Computed values

According to DFT-r2SCAN, FH<sub>2</sub>K<sub>2</sub>Rb (I4/mmm, no. 139) (-0.75% (001) biaxial strain) has an E<sub>strained</sub> − E<sub>unstrained</sub> of 0.395 meV/atom and a ⟨σ<sub>∥</sub>⟩ (tension positive) of -0.383 GPa.

According to PET-OMat-S (machine-learned potential), Pb<sub>3</sub>Si<sub>2</sub>Sn<sub>3</sub> (P3m1, no. 156) (+0.5% (0001) biaxial strain) has an E<sub>strained</sub> − E<sub>unstrained</sub> of 0.327 meV/atom and a ⟨σ<sub>∥</sub>⟩ (tension positive) of 0.305 GPa.

At the DFT-r2SCAN level, β-N<sub>4</sub>Si<sub>3</sub> (P6<sub>3</sub>/m, no. 176) (uniaxially strained by -2.25% along [11-20], zero transverse strain) shows an E<sub>strained</sub> − E<sub>unstrained</sub> of 7.276 meV/atom and a σ<sub>uniaxial</sub> (tensile > 0) of -10.01 GPa.

At the DFT-PBEsol level, GaN<sub>4</sub>Sc<sub>3</sub> (Cmmm, no. 65) (-1.5% (010) biaxial strain) shows an E<sub>strained</sub> − E<sub>unstrained</sub> of 6.753 meV/atom and a ⟨σ<sub>∥</sub>⟩ (tension positive) of -6.769 GPa.

According to DFT-PBEsol, Al<sub>3</sub>AsInP<sub>3</sub> (Pmm2, no. 25) (+0.75% (001) biaxial strain) has an E<sub>strained</sub> − E<sub>unstrained</sub> of 0.851 meV/atom and a ⟨σ<sub>∥</sub>⟩ (tension positive) of 0.813 GPa.

At the DFT-r2SCAN level, PbSeSn<sub>4</sub>Te<sub>4</sub> (I4mm, no. 107) (under biaxial strain of +3% in the (100) plane, other dimensions fixed) shows an E<sub>strained</sub> − E<sub>unstrained</sub> of 12.17 meV/atom and a ⟨σ<sub>∥</sub>⟩ (tension positive) of 1.876 GPa.

According to r²SCAN+D3(BJ), PtSSe (C2/m, no. 12) (-1.2% (100) biaxial strain) has an E<sub>strained</sub> − E<sub>unstrained</sub> of 3.848 meV/atom and a ⟨σ<sub>∥</sub>⟩ (tension positive) of -2.439 GPa.

At the vdW-DF3-opt1 level, Ag<sub>3</sub>NbS<sub>2</sub>SeTe (Cm, no. 8) (-1% (001) biaxial strain) shows an E<sub>strained</sub> − E<sub>unstrained</sub> of 1.272 meV/atom and a ⟨σ<sub>∥</sub>⟩ (tension positive) of -0.704 GPa.

At the PET-MAD-S 1.6+D3(BJ) (machine-learned potential) level, Be4Te3Se (Amm2) (+3% biaxial strain in the (010) plane, other dimensions held) shows an E<sub>strained</sub> − E<sub>unstrained</sub> of 15.57 meV/atom and a ⟨σ<sub>∥</sub>⟩ (tension positive) of 3.579 GPa.

According to DFT-PBEsol, Br<sub>2</sub>ClInMg (P4/mmm, no. 123) (+1% axial strain in the [110] direction) has an E<sub>strained</sub> − E<sub>unstrained</sub> of 0.292 meV/atom and a σ<sub>uniaxial</sub> (tensile > 0) of 0.375 GPa.

At the SCAN+rVV10 level, CN<sub>2</sub>O<sub>2</sub>Y<sub>2</sub> (P-3m1, no. 164) ([11-20], [1-100] shear strain component = +2.25%) shows an E<sub>strained</sub> − E<sub>unstrained</sub> of 1.286 meV/atom and a tangential stress of 1.168 GPa.

According to DFT (LDA), Al<sub>3</sub>As<sub>2</sub>GaSb<sub>2</sub> (P3m1, no. 156) ([0001], [11-20] shear strain component = +3.38%) has an E<sub>strained</sub> − E<sub>unstrained</sub> of 2.401 meV/atom and a tangential stress of 0.903 GPa.

At the vdW-DF3-opt1 level, H<sub>2</sub>HfSe (R3m, no. 160) (-0.75% (0001) biaxial strain) shows an E<sub>strained</sub> − E<sub>unstrained</sub> of 1.405 meV/atom and a ⟨σ<sub>∥</sub>⟩ (tension positive) of -2.322 GPa.

At the SevenNet-0 (machine-learned potential) level, kesterite-type Cu<sub>2</sub>MgSe<sub>4</sub>Sn ([110], [001] shear strain component = +4.5%) shows an E<sub>strained</sub> − E<sub>unstrained</sub> of 2.995 meV/atom and a tangential stress of 0.872 GPa.

At the DFT-r2SCAN level, Cd<sub>3</sub>PbSe<sub>3</sub>Te (Pmm2, no. 25) (+3% (010) biaxial strain) shows an E<sub>strained</sub> − E<sub>unstrained</sub> of 9.194 meV/atom and a ⟨σ<sub>∥</sub>⟩ (tension positive) of 1.536 GPa.

According to PET-OMat-S (machine-learned potential), MgMoN<sub>2</sub> (P6<sub>3</sub>/mmc, no. 194) (+2.4% (11-20) biaxial strain) has an E<sub>strained</sub> − E<sub>unstrained</sub> of 17.32 meV/atom and a ⟨σ<sub>∥</sub>⟩ (tension positive) of 11.61 GPa.

At the DFT-HSE06 level, CuIO<sub>6</sub>Sr (P312, no. 149) (uniaxially strained by +1.5% along [1-100], zero transverse strain) (remark: doubtful: two programs disagree under PBEsol) shows an E<sub>strained</sub> − E<sub>unstrained</sub> of 1.944 meV/atom and a σ<sub>uniaxial</sub> (tensile > 0) of 3.048 GPa.

According to DFT (LDA), tetragonal PtS (+2% axial strain in the [100] direction) has an E<sub>strained</sub> − E<sub>unstrained</sub> of 3.505 meV/atom and a σ<sub>uniaxial</sub> (tensile > 0) of 3.131 GPa.

At the DFT-r2SCAN level, As<sub>2</sub>Ga<sub>5</sub>P<sub>2</sub>Sb (R3m, no. 160) (+1% (10-10) biaxial strain) shows an E<sub>strained</sub> − E<sub>unstrained</sub> of 2.242 meV/atom and a ⟨σ<sub>∥</sub>⟩ (tension positive) of 1.514 GPa.

At the r²SCAN+D4 level, CsCaP (P4/nmm) (+1% biaxial strain in the (001) plane, other dimensions held) shows an E<sub>strained</sub> − E<sub>unstrained</sub> of 1.280 meV/atom and a ⟨σ<sub>∥</sub>⟩ (tension positive) of 0.581 GPa.

According to DFT-PBEsol, AsIn<sub>4</sub>N<sub>3</sub> (P3m1, no. 156) (uniaxially strained by -3.6% along [0001], zero transverse strain) has an E<sub>strained</sub> − E<sub>unstrained</sub> of 13.61 meV/atom and a σ<sub>uniaxial</sub> (tensile > 0) of -6.694 GPa.

At the vdW-DF level, Ca<sub>4</sub>SSe<sub>7</sub>Si<sub>2</sub> (Pm, no. 6) (under biaxial strain of +1.6% in the (100) plane, other dimensions fixed) shows an E<sub>strained</sub> − E<sub>unstrained</sub> of 3.281 meV/atom and a ⟨σ<sub>∥</sub>⟩ (tension positive) of 1.152 GPa.

At the DFT-PBEsol level, OZn (-1% (10-10) biaxial strain) shows an E<sub>strained</sub> − E<sub>unstrained</sub> of 1.342 meV/atom and a ⟨σ<sub>∥</sub>⟩ (tension positive) of -1.814 GPa.

At the DFT-PBEsol level, Cd<sub>2</sub>MgO<sub>3</sub>SZn (Pm, no. 6) (+1.6% axial strain in the [010] direction) shows an E<sub>strained</sub> − E<sub>unstrained</sub> of 0.970 meV/atom and a σ<sub>uniaxial</sub> (tensile > 0) of 1.255 GPa.

According to DFT (LDA), monoclinic Ga<sub>2</sub>Se<sub>3</sub> (+1.6% (001) biaxial strain) has an E<sub>strained</sub> − E<sub>unstrained</sub> of 3.270 meV/atom and a ⟨σ<sub>∥</sub>⟩ (tension positive) of 1.306 GPa.

At the AM05 level, PbSnSeS (Pmm2) (+3% biaxial strain in the (100) plane, other dimensions held) shows an E<sub>strained</sub> − E<sub>unstrained</sub> of 14.12 meV/atom and a ⟨σ<sub>∥</sub>⟩ (tension positive) of 2.671 GPa.

According to MACE-MPA-0 (machine-learned potential), CdO<sub>6</sub>PtSn<sub>2</sub> (Cmmm, no. 65) (-1.5% axial strain in the [001] direction) has an E<sub>strained</sub> − E<sub>unstrained</sub> of 1.658 meV/atom and a σ<sub>uniaxial</sub> (tensile > 0) of -2.722 GPa.

At the DFT-PBEsol level, Be<sub>2</sub>SSe (P-4m2, no. 115) (uniaxially strained by +1.6% along [110], zero transverse strain) shows an E<sub>strained</sub> − E<sub>unstrained</sub> of 1.509 meV/atom and a σ<sub>uniaxial</sub> (tensile > 0) of 2.287 GPa.

At the DFT (LDA) level, N (P6<sub>3</sub>/mmc, no. 194) (+1.5% axial strain in the [11-20] direction) shows an E<sub>strained</sub> − E<sub>unstrained</sub> of -0.014 meV/atom and a σ<sub>uniaxial</sub> (tensile > 0) of 0.040 GPa.

According to DFT-r2SCAN, K2NiF4-type Rb2MgF4 (I4/mmm) (+1% uniaxial strain along [100]) has an E<sub>strained</sub> − E<sub>unstrained</sub> of 0.369 meV/atom and a σ<sub>uniaxial</sub> (tensile > 0) of 0.722 GPa.

At the SevenNet-0+D3(BJ) (machine-learned potential) level, β-Mg<sub>2</sub>Si (+3% (110) biaxial strain) shows an E<sub>strained</sub> − E<sub>unstrained</sub> of 10.78 meV/atom and a ⟨σ<sub>∥</sub>⟩ (tension positive) of 2.640 GPa.

According to DFT-r2SCAN, AcHNaSb (P-6m2, no. 187) (+2% axial strain in the [0001] direction) has an E<sub>strained</sub> − E<sub>unstrained</sub> of 2.398 meV/atom and a σ<sub>uniaxial</sub> (tensile > 0) of 1.599 GPa.